At the rev-vdW-DF2//r2SCAN+rVV10 level, EtCOOH adsorbed on amorphous SiO2 with 4.1 Si-CH3 per nm² (0.69 intact molecules per nm²) (remark: not checked against measurements; one small patch, and a learned potential made the glass; at best metastable, as a reacted form is lower in r2SCAN+rVV10) shows an E_ads (negative for stable adsorption) of -0.55 eV.
At the r2SCAN+rVV10 level, Hf(OEt)4 adsorbed on amorphous Al2O3 with 7.2 OH per nm² (0.45 intact molecules per nm²) (remark: not checked against measurements; one small patch, and a learned potential made the glass; counts from the monomer, though the vapour can be largely dimers; the surface is metastable, as it has a lower form; a bond of the surface opens) shows an E_ads (negative for stable adsorption) of -2.85 eV.
According to RPBE-D3//r2SCAN+rVV10, ZrCp(NMe2)3 adsorbed on amorphous Si3N4 with 4.3 NH2 and 4.3 NH per nm² (0.86 intact molecules per nm²) (remark: not checked against measurements; partly dissociated, with a bond stretched by over 18%; one small patch, and a learned potential made the glass; the surface is metastable, as it has a lower form; a bond of the surface opens) has an E_ads (negative for stable adsorption) of -1.67 eV.
At the r2SCAN+rVV10 level, adsorption system of XeF₂ on hydroxylated HfO₂(1̄11) (monoclinic phase), 2.3 terminal and 2.3 bridging OH nm^-2 (0.76 intact molecules per nm²) (remark: not checked against measurements; at best metastable, as a reacted form is lower in r2SCAN+rVV10) shows an E_ads (negative for stable adsorption) of -1.05 eV.
According to optB88-vdW//rev-vdW-DF2, cyclo-CH₂CH₂CH₂CHCH adsorbed on Rh(211) (remark: the same calculation in rev-vdW-DF2 missed its lab check) has an adsorption energy (negative values indicate binding) of -1.86 eV and a reaction energy of formation from gaseous CH₄ and gaseous H₂ of 2.94 eV.
According to r2SCAN+rVV10//rev-vdW-DF2, Ru(chd)(CO)3 adsorbed on Ru(0001) precovered with 10.1 O per nm² (1.59 nm² cell, chd: 1,3-cyclohexadiene) (remark: the same calculation in rev-vdW-DF2 missed its lab check on clean surfaces) has an adsorption energy (negative values indicate binding) of -2.35 eV and a ΔE_ads relative to the clean surface (positive = weaker adsorption) of 2.04 eV.
At the RPBE-D3//r2SCAN+rVV10 level, Me2AlCl adsorbed on the Si(100)-(2×1) surface with each dimer atom capped by one H (0.85 intact molecules per nm²) (remark: not checked against measurements; counts from the monomer, though the vapour can be largely dimers) shows an E_ads (negative for stable adsorption) of -0.50 eV.
At the optB88-vdW//rev-vdW-DF2 level, CO/Mo(110) with 7.1 CO nm⁻² preadsorbed (surface cell area 1.12 nm²) (remark: the same calculation in rev-vdW-DF2 missed its lab check on clean surfaces) shows an adsorption energy (negative values indicate binding) of -1.65 eV and a ΔE_ads relative to the clean surface (positive = weaker adsorption) of 0.26 eV.
According to optB88-vdW//rev-vdW-DF2, CO₂ adsorbed on δ-Ni₂Si(100) (b < a < c setting) with Ni termination (remark: the same calculation in rev-vdW-DF2 missed its lab check) has an adsorption energy (negative values indicate binding) of -0.38 eV and a formation energy taking H₂O(g), CH₄(g) and H₂(g) as reference states of 1.49 eV.